Calculated properties

Q: What does the Boltzmann equation for a metal (on r²SCAN's electron-phonon coupling, with PBEsol's spin-orbit correction) give for Hf2AlN MAX phase (P63/mmc)?
A: The mean free path of electrons at 300 K in r2SCAN, with any correction for spin-orbit coupling is 8.3 nm, the phonon-limited resistivity at 300 K in r2SCAN, with any correction for spin-orbit coupling is 20.13 μΩ cm, the resistivity at 300 K of a square wire 8 nm wide in r2SCAN, with any correction for spin-orbit coupling is 32.0 μΩ cm, the Drude lifetime of the electrons at 300 K in r2SCAN, with any correction for spin-orbit coupling is 13.4 fs, the ratio of the highest to the lowest resistivity by direction in r2SCAN, with any correction for spin-orbit coupling is 1.53 and the phonon-limited resistivity at 300 K along the best direction in r2SCAN, with any correction for spin-orbit coupling is 17.81 μΩ cm.

Task: estimate the the Boltzmann equation for a metal (on r²SCAN's electron-phonon coupling, with PBEsol's spin-orbit correction) result for Y2AuTe (Cmcm).
Answer: mean free path of electrons at 300 K in r2SCAN, with any correction for spin-orbit coupling 4.9 nm, phonon-limited resistivity at 300 K 63.18 μΩ cm, resistivity at 300 K of a square wire 8 nm wide in r2SCAN, with any correction for spin-orbit coupling 33.5 μΩ cm, Drude lifetime of the electrons at 300 K in r2SCAN, with any correction for spin-orbit coupling 12.8 fs, ratio of the highest to the lowest resistivity by direction in r2SCAN, with any correction for spin-orbit coupling 13.52 and phonon-limited resistivity at 300 K along the best direction in r2SCAN, with any correction for spin-orbit coupling 26.57 μΩ cm

Q: What does the Boltzmann equation for a metal (on r²SCAN's electron-phonon coupling, with PBEsol's spin-orbit correction) give for cubic YSn3?
A: The mean free path of electrons at 300 K in r2SCAN, with any correction for spin-orbit coupling is 3.2 nm, the phonon-limited resistivity at 300 K in r2SCAN, with any correction for spin-orbit coupling is 33.45 μΩ cm, the resistivity at 300 K of a square wire 8 nm wide in r2SCAN, with any correction for spin-orbit coupling is 46.2 μΩ cm, the Drude lifetime of the electrons at 300 K in r2SCAN, with any correction for spin-orbit coupling is 2.8 fs, the ratio of the highest to the lowest resistivity by direction in r2SCAN, with any correction for spin-orbit coupling is 1.00 and the phonon-limited resistivity at 300 K along the best direction in r2SCAN, with any correction for spin-orbit coupling is 33.45 μΩ cm.

Task: estimate the phonons alone in r²SCAN, at 300 K result for Co3NiSi8 (Pm-3m).
Answer: mean free path of electrons at 300 K in r2SCAN, with any correction for spin-orbit coupling 15.3 nm and phonon-limited resistivity at 300 K 8.55 μΩ cm